First-principles data

Crystal & Symmetry & Method & Highest principal long-wave refractive index & Energy of the single oscillator that stands for its dispersion [eV] \\
\hline
tetragonal NaTaO3 & P4/mbm & r2SCAN with the gap of HSE06, with independent particles & 2.06 & 7.9 \\
Pb5ZrTi4O15 & Cmm2 & r2SCAN with the gap of HSE06, with independent particles & 2.33 & 7.8 \\